Q: What does scalar-relativistic PBE0 give for the Mg + K system (two neutral atoms in free space) (lowest state found, referenced to the free atoms) (remark: not checked against measurements)?
A: The interaction energy (2.6 Å apart) is 0.981 eV, the interaction energy (2.8 Å apart) is 0.521 eV, the interaction energy (3 Å apart) is 0.219 eV, the interaction energy (3.25 Å apart) is -0.002 eV and the interaction energy (3.5 Å apart) is -0.111 eV.

Q: What does scalar-relativistic LDA give for the Mg + Al system (two neutral atoms in free space) (lowest state found, referenced to the free atoms) (remark: not checked against measurements)?
A: The interaction energy (0.35 Å apart) is 1033.9 eV, the interaction energy (0.4 Å apart) is 747.5 eV, the interaction energy (0.45 Å apart) is 563.6 eV, the interaction energy (0.5 Å apart) is 442.4 eV, the interaction energy (0.6 Å apart) is 278.4 eV and the interaction energy (0.7 Å apart) is 163.5 eV.

Q: What does scalar-relativistic Hartree-Fock give for the V + Cs system (two neutral atoms in free space) (lowest state found, referenced to the free atoms) (remark: not checked against measurements)?
A: The interaction energy (1.3 Å apart) is 59.75 eV, the interaction energy (1.4 Å apart) is 42.01 eV, the interaction energy (1.5 Å apart) is 29.89 eV, the interaction energy (1.6 Å apart) is 21.45 eV, the interaction energy (1.8 Å apart) is 11.41 eV and the interaction energy (2 Å apart) is 6.498 eV.

Task: estimate the scalar-relativistic CCSD(T) result for the Cr + Os system (two neutral atoms in free space) (lowest state found, referenced to the free atoms) (remark: not checked against measurements; lacks spin-orbit coupling, which matters here).
Answer: interaction energy (1 Å apart) 128.2 eV, interaction energy (1.1 Å apart) 74.97 eV, interaction energy (1.2 Å apart) 42.53 eV, interaction energy (1.3 Å apart) 23.06 eV, interaction energy (1.8 Å apart) -1.162 eV and interaction energy (2 Å apart) -1.764 eV